Relaxed structures from a DFT study of an O vacancy near the interface of amorphous La2O3 on amorphous HfO2

They can include metastable forms and reference structures, such as a clean host or a free molecule. Learned potentials proposed many of the starting structures, and made any amorphous part.

A reaction's end (H2Hf40La36O133), relaxed in r2SCAN:
211
Lattice="11 0 0 0 11 0 0 0 24.8596" pbc="T T T"
La 1.977 9.137 0.102
O 4.448 6.167 0.281
O 8.303 2.182 0.357
La 1.255 4.675 0.381
Hf 9.661 7.081 0.353
O 0.589 7.317 0.857
O 0.716 10.799 0.876
La 7.661 10.567 0.993
La 4.337 1.955 1.12
O 0.31 3.004 1.492
La 7.541 4.346 1.512
O 8.886 8.494 1.455
O 5.906 8.587 1.579
O 9.481 5.605 1.733
O 2.889 8.507 2.046
O 5.973 0.623 2.245
O 3.576 3.849 2.313
La 3.989 6.053 2.857
La 0.661 0.787 2.967
O 6.311 5.718 3.022
O 3.19 0.844 3.116
La 4.519 9.799 3.208
O 9.348 0.154 3.264
La 0.701 7.969 3.292
La 7.635 7.709 3.418
O 8.086 3.455 3.561
La 10.527 4.278 3.688
O 1.495 5.886 3.761
La 7.448 1.216 4.073
O 0.868 2.565 4.531
La 3.359 2.809 4.505
O 9.678 7.861 4.454
O 6.575 9.478 4.462
O 1.021 10.015 4.452
O 3.861 8.155 4.9
O 4.192 4.94 5.043
O 5.66 2.293 5.28
La 6.531 4.521 5.343
O 7.251 6.726 5.734
La 9.803 10.06 5.681
O 9.917 4.388 5.85
O 8.456 0.933 6.207
La 2.606 10.565 6.195
La 2.502 6.465 6.265
O 0.563 7.681 6.524
La 5.623 8.278 6.504
La 9.504 6.564 6.63
O 2.709 1.967 6.713
La 0.345 2.642 6.908
O 5.065 10.543 7.073
O 0.504 10.901 7.145
La 6.613 1.339 7.52
O 1.569 4.582 7.629
O 9.035 8.841 7.63
O 2.99 8.806 7.733
O 6.354 3.766 7.793
O 4.19 5.975 7.811
La 3.872 3.608 8.087
La 0.603 8.907 8.509
O 9.525 5.999 8.916
O 5.811 8.136 9.011
O 0.396 2.328 9.302
La 4.396 10.03 9.279
O 4.422 1.484 9.427
O 7.114 10.944 9.589
La 7.772 4.603 9.677
La 7.998 8.772 9.675
La 0.53 5.045 9.87
La 3.956 6.701 9.912
O 1.69 7.213 10.01
O 2.086 10.373 9.984
La 9.614 0.997 10.195
O 3.073 4.193 10.298
O 10.181 9.57 10.41
La 2.17 1.533 10.491
O 9.609 3.811 10.797
La 6.095 1.5 11.172
O 7.687 6.236 11.633
O 3.964 8.687 11.555
O 6.128 3.858 11.666
La 1.315 8.954 11.727
O 0.198 1.126 12.2
O 8.376 1.48 12.184
O 3.752 1.581 12.345
O 1.171 4.697 12.419
O 4.597 6.013 12.363
O 10.854 7.104 12.363
O 7.697 9.743 12.361
La 3.424 3.929 12.684
La 10.2 3.199 12.837
Hf 6.463 5.376 12.936
La 8.75 7.845 13.038
H 7.678 3.39 13.277
Hf 4.306 7.849 13.294
O 2.08 10.571 13.422
Hf 8.14 0.169 13.633
O 2.327 7.559 13.581
O 6.082 0.952 13.674
O 6.307 7.393 13.74
Hf 0.875 6.211 13.773
H 7.874 3.702 13.949
Hf 3.839 0.413 14.004
O 9.915 9.931 14.116
Hf 0.455 0.499 14.169
O 5.485 4.256 14.53
O 4.537 9.531 14.496
O 9.673 1.553 14.589
O 1.295 2.295 14.575
O 10.671 4.662 14.689
O 2.524 5.005 14.848
O 7.941 5.86 14.756
O 10.385 7.314 15.04
O 4.073 2.064 15.1
Hf 6.164 2.203 15.322
O 4.51 7.059 15.475
O 7.716 9.009 15.486
O 7.655 0.689 15.659
Hf 6.63 7.206 15.771
Hf 1.174 3.74 15.922
O 2.847 10.872 15.999
O 7.947 3.225 16.055
Hf 4.204 4.878 16.103
Hf 9.492 5.603 16.096
Hf 9.76 8.993 16.082
O 0.045 10.968 16.226
Hf 3.921 9.007 16.408
O 5.396 0.531 16.555
Hf 9.341 1.462 16.712
O 2.882 3.467 16.922
O 0.464 5.668 16.872
O 5.367 3.157 17.029
O 8.707 7.253 17.034
O 10.754 2.908 17.143
Hf 6.88 10.318 17.079
O 6.014 5.642 17.206
O 2.216 8.32 17.157
O 5.76 8.555 17.182
Hf 3.725 1.594 17.257
O 8.856 10.445 17.492
O 3.414 6.026 17.622
Hf 1.492 10.313 17.603
O 10.874 8.941 17.778
Hf 7.155 3.753 17.885
O 8.833 4.923 17.968
O 1.855 1.331 18.106
O 7.914 1.85 18.2
O 3.598 10.237 18.239
Hf 1.478 6.559 18.331
O 1.452 4.524 19.02
Hf 4.875 6.237 18.984
O 6.306 10.323 19.021
O 10.143 1.052 19.103
O 4.592 1.673 19.192
Hf 0.59 2.65 19.175
Hf 8.937 6.507 19.216
O 8.522 8.483 19.255
Hf 9.889 10.003 19.367
O 6.891 6.491 19.645
O 10.9 6.937 19.644
O 0.975 10.291 19.598
O 4.486 4.547 19.847
O 7.069 3.44 19.871
Hf 4.51 10.761 19.966
O 2.771 6.632 20.084
O 4.828 7.944 20.074
Hf 6.73 8.615 20.182
O 9.96 3.309 20.299
Hf 8.465 1.854 20.361
O 1.738 2.61 20.838
Hf 5.291 2.833 20.803
Hf 2.467 4.671 20.848
O 8.522 10.747 20.812
O 3.186 9.624 21.152
O 9.096 5.862 21.28
O 10.378 9.096 21.267
O 5.774 9.942 21.431
O 0.674 5.206 21.504
Hf 1.261 9.919 21.508
O 6.744 1.671 21.629
O 4.154 1.034 21.679
O 7.602 7.933 21.825
Hf 3.66 7.636 21.86
O 3.758 3.485 22.025
Hf 10.847 7.012 21.973
Hf 10.149 4.03 22.286
O 6.138 4.231 22.31
O 9.125 2.183 22.402
O 1.577 8.095 22.448
Hf 7.38 5.928 22.499
O 3.021 5.833 22.583
Hf 8.588 9.563 22.582
O 1.11 0.432 22.691
O 5.41 6.682 22.673
Hf 2.51 2.001 22.822
Hf 5.029 10.707 23.155
O 0.681 3.122 23.363
O 8.423 4.385 23.405
O 9.74 8.086 23.399
Hf 7.284 2.557 23.507
Hf 4.535 4.763 23.629
O 10.628 5.73 23.659
O 4.14 8.809 23.655
O 6.739 9.432 23.853
O 9.093 10.74 24.002
O 3.38 0.568 24.141
O 6.083 0.989 24.204
O 3.095 3.381 24.358
O 7.446 6.612 24.445
La 10.503 1.435 24.573
Hf 5.721 7.749 24.661
O 5.864 3.617 24.772

A reaction's end (H2Hf40La36O133), relaxed in r2SCAN:
211
Lattice="11 0 0 0 11 0 0 0 24.8596" pbc="T T T"
La 1.933 9.25 0.027
O 8.24 2.229 0.339
O 4.423 6.206 0.286
Hf 9.602 7.158 0.278
La 1.121 4.82 0.444
O 0.51 7.488 0.784
La 7.611 10.62 0.917
O 0.685 10.89 0.857
La 4.411 1.982 1.101
La 7.496 4.412 1.398
O 8.825 8.564 1.406
O 0.253 3.002 1.526
O 5.882 8.631 1.547
O 9.488 5.624 1.613
O 2.85 8.61 1.999
O 6.007 0.63 2.296
O 4.276 3.745 2.518
La 4 6.066 2.784
O 1.518 5.623 2.904
La 0.722 0.782 2.962
O 6.381 5.852 2.988
O 3.217 0.857 3.185
La 0.788 7.877 3.21
La 4.529 9.809 3.171
O 9.38 0.22 3.334
La 7.718 7.782 3.367
O 8.046 3.505 3.483
La 10.508 4.206 3.605
La 7.502 1.254 4.086
O 9.778 7.734 4.39
O 1.017 9.934 4.389
O 0.962 2.594 4.504
O 6.688 9.536 4.502
La 3.428 2.812 4.559
O 3.927 8.165 4.85
La 6.494 4.636 5.042
O 4.112 5.086 5.009
O 5.767 2.44 5.536
La 9.825 10.009 5.634
O 7.315 6.674 5.717
O 9.993 4.308 5.843
La 2.61 10.447 6.131
O 8.556 0.92 6.215
La 5.744 8.335 6.422
O 0.683 7.443 6.499
La 2.74 6.408 6.581
La 9.572 6.473 6.622
O 2.755 1.835 6.673
La 0.434 2.559 6.897
O 5.032 10.492 7.037
O 0.535 10.722 7.102
La 6.638 1.143 7.49
O 9.061 8.754 7.568
O 1.707 4.452 7.679
O 3.016 8.656 7.662
O 4.465 5.589 8.019
La 3.866 3.316 8.285
La 0.589 8.753 8.491
O 6.518 3.022 8.878
O 5.848 8.151 8.887
O 9.633 6.069 8.984
O 0.502 2.152 9.255
La 4.262 9.877 9.282
O 7.396 0.069 9.543
O 4.286 1.208 9.531
La 7.991 8.699 9.677
La 7.854 4.768 9.872
La 0.663 4.918 9.929
O 1.888 7.026 9.962
O 2.019 10.213 9.956
La 4.299 6.537 10.082
La 9.669 0.858 10.222
O 2.974 3.9 10.402
O 10.186 9.506 10.357
O 9.548 3.503 10.611
La 2.092 1.345 10.737
La 6.057 1.702 11.085
O 7.148 6.607 11.278
O 6.063 3.96 11.559
O 3.988 8.561 11.556
La 1.376 8.769 11.707
O 8.291 1.375 12.124
O 0.062 1.135 12.214
O 3.865 1.589 12.343
O 10.808 7.049 12.31
O 7.717 9.669 12.333
O 1.032 4.625 12.434
O 4.482 5.904 12.434
H 8.439 5.038 12.489
La 3.301 3.891 12.781
La 9.845 3.202 12.89
Hf 6.549 5.282 12.967
La 8.683 7.749 12.98
O 2.085 10.678 13.215
Hf 4.265 7.721 13.345
Hf 8.058 0.112 13.621
O 6.058 0.887 13.625
H 7.34 3.387 13.638
O 2.248 7.489 13.585
Hf 0.763 6.155 13.798
O 6.277 7.307 13.757
Hf 3.893 0.39 14.002
O 9.892 9.862 14.124
Hf 0.45 0.475 14.153
O 4.449 9.467 14.429
O 5.349 4.388 14.501
O 9.592 1.463 14.552
O 1.27 2.271 14.587
O 10.622 4.58 14.727
O 7.862 5.834 14.83
O 2.428 5.021 14.876
O 4.154 2.063 15.045
Hf 6.258 2.476 15.02
O 10.286 7.236 14.987
O 4.47 7.075 15.504
O 7.648 9.02 15.468
O 7.494 0.827 15.694
Hf 6.597 7.178 15.794
Hf 1.144 3.702 15.949
O 2.696 10.891 15.88
Hf 9.703 8.919 16.04
O 8.076 3.367 16.073
Hf 4.134 4.923 16.115
Hf 9.38 5.429 16.129
O 10.985 0.018 16.208
O 5.115 0.073 16.445
Hf 3.959 9.119 16.406
Hf 9.296 1.459 16.682
O 5.454 3.023 16.888
O 2.917 3.454 16.883
O 0.393 5.685 16.872
O 8.646 7.189 17.015
Hf 6.83 10.313 17.042
O 10.686 2.935 17.145
Hf 3.748 1.548 17.175
O 5.932 5.588 17.227
O 2.237 8.386 17.172
O 5.754 8.497 17.249
O 8.83 10.461 17.425
Hf 1.442 10.344 17.542
O 3.333 6.042 17.625
O 10.842 8.919 17.722
Hf 7.112 3.703 17.879
O 1.835 1.393 18.025
O 8.771 4.904 18.055
O 7.887 1.844 18.202
O 3.492 10.345 18.241
Hf 1.409 6.629 18.279
O 1.407 4.536 18.996
Hf 4.814 6.269 18.967
O 6.241 10.376 18.984
O 10.105 1.074 19.085
O 4.589 1.722 19.132
Hf 0.568 2.659 19.156
Hf 8.872 6.543 19.189
O 8.45 8.527 19.191
Hf 9.839 10.029 19.302
O 0.917 10.327 19.543
O 10.839 6.976 19.635
O 6.828 6.524 19.653
O 4.424 4.575 19.838
O 7.018 3.448 19.872
Hf 4.455 10.825 19.938
O 2.703 6.669 20.067
O 4.761 7.981 20.051
Hf 6.663 8.658 20.127
Hf 8.428 1.881 20.335
O 9.934 3.318 20.299
O 1.706 2.633 20.832
Hf 5.229 2.867 20.793
Hf 2.409 4.706 20.819
O 8.469 10.783 20.758
O 3.133 9.685 21.133
O 10.324 9.144 21.217
O 9.045 5.893 21.261
O 5.722 9.982 21.395
O 0.622 5.241 21.484
Hf 1.203 9.98 21.458
O 4.107 1.092 21.644
O 6.685 1.692 21.626
Hf 3.596 7.685 21.819
O 7.545 7.983 21.776
Hf 10.799 7.059 21.916
O 3.694 3.526 22.046
Hf 10.099 4.071 22.264
O 6.075 4.279 22.265
O 9.072 2.224 22.394
Hf 7.317 5.972 22.445
O 1.519 8.157 22.409
Hf 8.536 9.614 22.518
O 2.969 5.887 22.562
O 1.07 0.466 22.684
O 5.353 6.737 22.661
Hf 2.436 2.069 22.844
Hf 4.981 10.76 23.108
O 9.675 8.13 23.331
O 0.628 3.162 23.35
O 8.36 4.43 23.383
Hf 7.239 2.599 23.455
Hf 4.461 4.81 23.61
O 10.579 5.791 23.636
O 4.097 8.87 23.626
O 6.694 9.48 23.813
O 9.062 10.78 23.95
O 3.343 0.625 24.111
O 6.044 1.016 24.204
O 3.037 3.476 24.438
O 7.399 6.663 24.405
La 10.448 1.498 24.566
Hf 5.677 7.803 24.615
O 5.831 3.656 24.702

A reaction's end (H2Hf40La36O133), relaxed in HSE06:
211
Lattice="11 0 0 0 11 0 0 0 24.8596" pbc="T T T"
La 1.969 9.15 0.122
La 1.214 4.666 0.345
O 4.448 6.165 0.293
O 8.305 2.189 0.362
Hf 9.649 7.095 0.363
O 0.568 7.357 0.87
O 0.722 10.824 0.881
La 7.615 10.549 0.96
La 4.364 1.945 1.123
O 0.317 3.004 1.481
La 7.548 4.35 1.537
O 8.848 8.5 1.454
O 5.902 8.61 1.563
O 9.484 5.6 1.718
O 2.884 8.526 2.044
O 5.999 0.619 2.254
O 3.689 3.806 2.351
La 4.002 6.007 2.863
La 0.711 0.782 2.98
O 6.328 5.733 3.028
O 3.228 0.831 3.12
La 4.533 9.782 3.204
La 0.734 7.962 3.304
O 9.429 0.184 3.385
La 7.653 7.706 3.433
O 8.107 3.473 3.571
La 10.576 4.271 3.68
O 1.529 5.883 3.728
La 7.491 1.243 4.058
O 1.06 10.002 4.446
O 0.929 2.574 4.512
La 3.422 2.776 4.516
O 9.702 7.872 4.451
O 6.556 9.431 4.455
O 3.862 8.17 4.923
O 4.208 4.934 5.041
O 5.715 2.301 5.275
La 6.523 4.538 5.351
O 7.268 6.726 5.742
La 9.83 10.072 5.665
O 10.023 4.408 5.828
O 8.405 0.876 6.193
La 2.625 10.549 6.19
La 2.524 6.46 6.274
La 5.636 8.292 6.49
La 9.523 6.564 6.625
O 0.587 7.635 6.555
O 2.755 1.972 6.704
La 0.423 2.663 6.89
O 5.073 10.544 7.071
O 0.534 10.896 7.117
La 6.617 1.357 7.503
O 1.622 4.562 7.637
O 9.084 8.828 7.638
O 2.992 8.824 7.735
O 6.346 3.778 7.788
O 4.183 5.974 7.822
La 3.88 3.611 8.117
La 0.607 8.928 8.498
O 9.553 5.884 8.868
O 5.818 8.157 9.007
O 0.439 2.327 9.282
La 4.406 10.038 9.256
O 4.402 1.482 9.455
O 7.077 10.961 9.578
La 7.802 4.579 9.668
La 8.005 8.864 9.651
La 0.545 5.011 9.845
La 3.947 6.725 9.899
O 1.683 7.21 10.006
O 2.105 10.36 9.992
La 9.622 1.076 10.18
O 3.072 4.205 10.309
O 10.194 9.609 10.373
La 2.167 1.498 10.509
O 9.64 3.761 10.786
La 6.088 1.529 11.164
O 3.969 8.687 11.549
O 6.113 3.85 11.668
O 7.745 6.167 11.69
La 1.323 8.929 11.705
O 0.185 1.178 12.198
O 8.359 1.474 12.171
O 4.603 6.014 12.337
O 3.739 1.602 12.354
O 1.154 4.707 12.417
O 10.847 7.136 12.385
O 7.704 9.713 12.353
La 3.409 3.95 12.652
La 10.187 3.215 12.843
Hf 6.453 5.356 12.939
La 8.74 7.825 13.055
H 7.674 3.379 13.292
Hf 4.309 7.843 13.282
O 2.05 10.581 13.4
Hf 8.123 0.157 13.609
O 2.332 7.546 13.555
O 6.061 0.938 13.66
O 6.303 7.372 13.74
Hf 0.873 6.214 13.768
Hf 3.808 0.41 13.999
H 7.861 3.693 13.967
O 9.887 9.937 14.117
Hf 0.424 0.504 14.151
O 5.466 4.246 14.526
O 4.506 9.527 14.486
O 9.647 1.553 14.571
O 1.266 2.288 14.581
O 10.664 4.674 14.692
O 2.514 4.993 14.842
O 7.933 5.859 14.792
O 4.06 2.039 15.113
O 10.383 7.329 15.051
Hf 6.145 2.172 15.321
O 4.5 7.054 15.465
O 7.707 8.987 15.502
O 7.64 0.657 15.639
Hf 6.61 7.196 15.775
Hf 1.162 3.734 15.921
O 7.915 3.173 16.049
O 2.833 10.858 15.996
Hf 4.192 4.868 16.1
Hf 9.511 5.648 16.102
Hf 9.75 9.014 16.089
O 0.029 10.968 16.213
Hf 3.895 9 16.401
O 5.395 0.531 16.565
Hf 9.317 1.464 16.688
O 2.872 3.46 16.914
O 0.471 5.655 16.877
O 5.356 3.152 17.023
O 10.746 2.89 17.147
O 8.728 7.272 17.06
Hf 6.869 10.304 17.075
O 5.997 5.636 17.209
O 2.199 8.32 17.172
O 5.736 8.556 17.165
Hf 3.718 1.589 17.261
O 8.842 10.457 17.495
O 3.413 6.023 17.625
Hf 1.479 10.321 17.607
O 10.859 8.974 17.782
Hf 7.152 3.739 17.873
O 8.81 4.933 17.946
O 1.846 1.332 18.11
O 7.932 1.855 18.205
O 3.585 10.245 18.231
Hf 1.483 6.54 18.346
O 1.447 4.518 19.033
Hf 4.866 6.226 18.994
O 6.287 10.303 19.016
O 10.14 1.048 19.157
O 4.584 1.668 19.198
Hf 0.574 2.644 19.183
Hf 8.927 6.512 19.21
O 8.515 8.484 19.276
Hf 9.881 10.003 19.378
O 6.883 6.5 19.639
O 10.891 6.936 19.637
O 0.967 10.286 19.604
O 7.046 3.43 19.858
O 4.468 4.542 19.862
Hf 4.496 10.759 19.964
O 2.765 6.623 20.088
O 4.823 7.925 20.091
Hf 6.719 8.614 20.191
O 9.944 3.318 20.302
Hf 8.457 1.853 20.371
Hf 5.283 2.834 20.811
O 8.504 10.742 20.822
O 1.723 2.618 20.851
Hf 2.459 4.664 20.859
O 3.176 9.617 21.144
O 9.091 5.873 21.285
O 10.375 9.103 21.278
O 5.754 9.944 21.426
O 0.666 5.209 21.515
Hf 1.258 9.922 21.513
O 6.738 1.685 21.641
O 4.143 1.031 21.68
O 7.59 7.938 21.834
Hf 3.649 7.636 21.868
O 3.75 3.479 22.04
Hf 10.837 7.012 21.975
Hf 10.139 4.03 22.282
O 6.126 4.236 22.317
O 9.12 2.187 22.405
O 1.569 8.1 22.45
Hf 7.372 5.934 22.506
O 3.021 5.829 22.586
Hf 8.588 9.562 22.586
O 1.115 0.43 22.702
O 5.401 6.684 22.69
Hf 2.503 2.001 22.835
Hf 5.021 10.712 23.153
O 0.664 3.117 23.375
O 8.416 4.388 23.392
O 9.731 8.078 23.399
Hf 7.282 2.566 23.519
Hf 4.527 4.759 23.643
O 10.623 5.731 23.666
O 4.127 8.815 23.657
O 6.724 9.439 23.849
O 9.085 10.736 24.009
O 3.389 0.581 24.146
O 6.082 0.986 24.209
O 3.085 3.388 24.377
O 7.434 6.614 24.446
La 10.494 1.43 24.584
Hf 5.707 7.745 24.661
O 5.872 3.619 24.782

A reaction's end (H2Hf40La36O133), relaxed in HSE06:
211
Lattice="11 0 0 0 11 0 0 0 24.8596" pbc="T T T"
La 1.939 9.261 0.044
O 8.248 2.238 0.342
O 4.431 6.212 0.294
Hf 9.61 7.174 0.282
La 1.104 4.804 0.46
O 0.505 7.528 0.796
La 7.584 10.611 0.895
O 0.726 10.927 0.857
La 4.442 1.997 1.111
La 7.538 4.41 1.4
O 8.817 8.58 1.4
O 0.24 2.998 1.532
O 5.904 8.661 1.519
O 9.491 5.65 1.624
O 2.867 8.611 1.986
O 6.026 0.647 2.289
O 4.285 3.735 2.55
O 1.529 5.602 2.843
La 4.001 6.025 2.785
La 0.779 0.791 2.965
O 6.387 5.851 2.963
La 4.56 9.801 3.139
La 0.815 7.859 3.204
O 3.259 0.843 3.253
La 7.754 7.758 3.342
O 9.46 0.295 3.403
O 8.071 3.528 3.486
La 10.548 4.181 3.625
La 7.53 1.282 4.074
O 1.047 9.905 4.329
O 9.807 7.754 4.376
O 6.729 9.515 4.441
O 1.022 2.6 4.503
La 3.474 2.812 4.596
O 3.99 8.235 4.85
La 6.504 4.66 5.01
O 4.116 5.118 5.034
O 5.83 2.469 5.525
La 9.851 10.031 5.566
O 7.338 6.676 5.694
O 10.058 4.301 5.844
La 2.653 10.468 6.051
O 8.49 0.86 6.187
La 5.799 8.399 6.346
O 0.727 7.35 6.529
La 9.599 6.463 6.614
O 2.806 1.869 6.695
La 2.788 6.414 6.698
La 0.494 2.552 6.913
O 5.059 10.516 7.009
O 0.585 10.752 6.975
La 6.643 1.166 7.492
O 9.143 8.755 7.531
O 3.004 8.72 7.599
O 1.739 4.434 7.753
O 4.469 5.551 8.158
La 3.833 3.312 8.377
La 0.618 8.827 8.418
O 5.903 8.185 8.837
O 6.587 2.985 8.953
O 9.549 6.035 8.952
O 0.435 1.969 9.2
La 4.255 9.878 9.224
O 7.43 0.041 9.505
O 4.299 1.18 9.549
La 8.072 8.722 9.591
La 7.919 4.706 9.909
La 0.695 4.997 9.949
O 1.728 7.091 9.914
O 2.061 10.181 9.943
La 9.641 0.862 10.234
La 4.721 6.576 10.156
O 10.213 9.532 10.299
O 2.826 3.707 10.456
La 2.054 1.299 10.746
O 9.655 3.537 10.65
La 6.029 1.689 11.094
O 7.005 6.567 11.193
O 4.035 8.506 11.53
O 5.972 3.942 11.577
La 1.379 8.701 11.63
O 8.264 1.413 12.127
O 0.038 1.143 12.228
O 10.753 7.072 12.342
O 7.748 9.675 12.33
O 3.836 1.579 12.355
H 8.392 5.048 12.444
O 1.025 4.676 12.451
O 4.458 5.883 12.475
La 3.261 3.875 12.774
La 9.867 3.204 12.902
Hf 6.497 5.246 12.988
La 8.648 7.761 13.011
O 2.06 10.671 13.214
Hf 4.239 7.714 13.352
Hf 8.049 0.132 13.612
O 6.043 0.882 13.624
H 7.32 3.392 13.635
O 2.228 7.495 13.562
O 6.265 7.285 13.748
Hf 0.742 6.175 13.809
Hf 3.863 0.382 14
Hf 0.427 0.461 14.144
O 9.856 9.863 14.142
O 4.418 9.458 14.431
O 9.571 1.461 14.548
O 5.329 4.365 14.52
O 1.237 2.269 14.577
O 10.605 4.59 14.732
O 7.845 5.83 14.843
O 2.407 5.019 14.884
Hf 6.237 2.461 15.029
O 10.253 7.243 15.006
O 4.142 2.04 15.06
O 4.458 7.062 15.499
O 7.629 8.999 15.481
O 7.478 0.807 15.692
Hf 6.573 7.166 15.799
Hf 1.124 3.696 15.943
O 2.679 10.885 15.89
O 8.05 3.336 16.075
Hf 4.108 4.918 16.12
Hf 9.377 5.461 16.134
Hf 9.683 8.937 16.057
O 10.966 0.01 16.206
Hf 3.933 9.124 16.414
O 5.098 0.058 16.455
Hf 9.276 1.459 16.675
O 5.441 3.008 16.898
O 2.897 3.444 16.875
O 0.383 5.677 16.881
O 8.635 7.197 17.035
Hf 6.812 10.297 17.04
Hf 3.736 1.54 17.181
O 10.681 2.918 17.153
O 5.911 5.579 17.234
O 2.219 8.388 17.188
O 5.729 8.49 17.239
O 8.809 10.464 17.433
O 3.328 6.038 17.635
Hf 1.425 10.348 17.554
O 10.821 8.941 17.735
Hf 7.104 3.691 17.876
O 1.824 1.389 18.038
O 8.749 4.91 18.044
O 7.894 1.847 18.212
O 3.475 10.349 18.242
Hf 1.406 6.605 18.298
O 1.402 4.535 19.011
Hf 4.805 6.259 18.98
O 6.223 10.354 18.983
O 10.097 1.074 19.119
O 4.58 1.714 19.143
Hf 0.556 2.655 19.167
Hf 8.862 6.543 19.193
O 8.443 8.525 19.213
Hf 9.827 10.029 19.315
O 10.83 6.971 19.638
O 0.902 10.329 19.554
O 6.82 6.529 19.655
O 7.001 3.439 19.871
O 4.412 4.57 19.856
Hf 4.443 10.821 19.94
O 2.7 6.662 20.073
O 4.757 7.965 20.068
Hf 6.653 8.655 20.141
Hf 8.422 1.882 20.347
O 9.927 3.32 20.312
O 1.697 2.643 20.847
Hf 5.223 2.865 20.803
Hf 2.406 4.702 20.834
O 8.457 10.782 20.772
O 3.12 9.676 21.121
O 10.322 9.15 21.227
O 9.043 5.898 21.271
O 5.703 9.982 21.394
O 0.618 5.242 21.5
Hf 1.2 9.982 21.465
O 4.098 1.087 21.649
O 6.679 1.7 21.64
Hf 3.588 7.688 21.827
O 7.54 7.987 21.788
Hf 10.796 7.056 21.922
O 3.691 3.52 22.063
Hf 10.1 4.071 22.276
O 6.072 4.278 22.283
O 9.065 2.23 22.402
O 1.516 8.162 22.413
Hf 7.316 5.975 22.457
Hf 8.539 9.615 22.527
O 2.977 5.885 22.562
O 1.085 0.462 22.698
O 5.352 6.737 22.674
Hf 2.434 2.07 22.862
Hf 4.983 10.773 23.112
O 9.675 8.128 23.33
O 0.619 3.151 23.372
O 8.36 4.435 23.387
Hf 7.239 2.61 23.465
Hf 4.458 4.811 23.625
O 10.579 5.796 23.648
O 4.092 8.88 23.625
O 6.688 9.496 23.806
O 9.066 10.775 23.961
O 3.364 0.646 24.128
O 6.048 1.025 24.213
O 7.399 6.67 24.407
O 3.036 3.487 24.459
La 10.445 1.491 24.582
Hf 5.673 7.803 24.608
O 5.837 3.664 24.727
